- Zn5Hg3S6Se2 (P3m1): optPBE-vdW average volume per atom 23.7 Å³/atom
- HgLi2SiS2Se2 (Fmm2): revTPSS average volume per atom 22.5 Å³/atom
- CsK2RhO2 (I4/mmm): HSE06 average volume per atom 24.1 Å³/atom
- C12H10Cl2ZnN2O4 (P-1): r2SCAN+D3(BJ) average volume per atom 10.3 Å³/atom
- NaYAg2Cl6 (sodium yttrium silver chloride) (R3), external pressure of 6 GPa: PBEsol (remark: doubtful: it relaxed to a cell whose proportions differ from the given one's by over 8%) average volume per atom 21.3 Å³/atom
- Ca-Cd-Sn compound Ca5Cd4Sn (P4/mmm): r2SCAN+SOC density of states within about 0.2 eV of the Fermi energy 0.565 states/eV per atom
- Sr4SeTe3 (Cmmm): r2SCAN hole effective mass (harmonic mean over directions) 0.405 m_0
- Cd3ZnSeTe3 (P3m1): PBEsol m_e* 0.06 m_0
- Mn-Ni-Bi compound Mn6NiBi2 (P-62m), under biaxial strain of -3% in the (10-10) plane, other dimensions fixed: HSE06 density of states within about 0.2 eV of the Fermi energy 0.181 states/eV per atom, maximum local spin moment 4.435 μ_B, ΔE vs. the undeformed cell 14.69 meV/atom, mean biaxial stress (tension positive) -4.191 GPa
- CaV7O12 (calcium vanadium oxide) (Im-3): PBEsol density of states within about 0.4 eV of the Fermi energy 0.771 states/eV per atom, spin polarization ratio near the Fermi energy 96.69 %, maximum local spin moment 2.080 μ_B
- CSe2 (P6_3/mmc): r2SCAN+rVV10 density of states within about 0.2 eV of the Fermi energy 0.592 states/eV per atom, relative total energy (R-3c phase taken as zero) 976.8 meV/atom
- Li2BaSnO4 (I-42m): MACE-MPA-0 (machine-learned potential) formation energy from the elements -2.14 eV per atom
- Pb3SrPo4 (Pm-3m): r2SCAN average volume per atom 37.9 Å³/atom
- NaBeAs (sodium beryllium arsenide) (P6_3/mmc), biaxial ε_∥ = -1%, (10-10) plane: r2SCAN lowest zone-center optical phonon frequency (negative if imaginary) 70.10 cm^-1, relative permittivity ε_r (electronic contribution, averaged over directions) 7.102, n_∞ (orientational average) 2.665
- Co3NP (Cmcm): MACE-MPA-0 (machine-learned potential) average volume per atom 9.5 Å³/atom
- Mn-Ir-In compound Mn2IrIn (F-43m): LDA total magnetic moment per atom 0.27 μB per atom
- Bi2La2O4I3Br (I4mm): optB88-vdW formation energy from the elements -2.28 eV per atom
- Tl2TeO4 (I4/mmm): r2SCAN average volume per atom 16.5 Å³/atom
- WSb2 (tungsten antimonide) (I4/mcm): PBEsol formation energy from the elements 0.27 eV per atom
- CsTl2NbTe4 (cesium thallium niobium telluride) (I-42m): PET-OMAD-S (machine-learned potential) lowest zone-center optical phonon frequency (negative if imaginary) 10.74 cm^-1
- Ga3Se2S (P3m1), external pressure of 4 GPa: PBE0-1/3 calculated bandgap 2.71 eV
- HgCdTl4Si2Se8 (P-42m), at the lattice parameters of Tl4CdHgSi2Te8: PBEsol (remark: doubtful) absorption index k at 589 nm 0.906
- Pd-Pt-Ni compound Pd2Pt2Ni7 (C2/m): PET-OMat-S (machine-learned potential) (remark: without LO-TO splitting) highest phonon wavenumber at q = 0 (without LO–TO splitting) 250 cm^-1
- HBr phase III, biaxial ε_∥ = -1.2%, (001) plane: LDA calculated bandgap 4.21 eV